First-principles data

[DFT (r2SCAN)] Al at the Σ5 (310)[001] symmetric tilt grain boundary in fcc Cu, one solute atom per 0.81 nm² (remark: not checked against measurements): free-surface segregation energy, ΔE_seg^FS, relative to substitutional solute in bulk Cu, with the solute where cleavage leaves it (negative = segregation favored) = -0.04 eV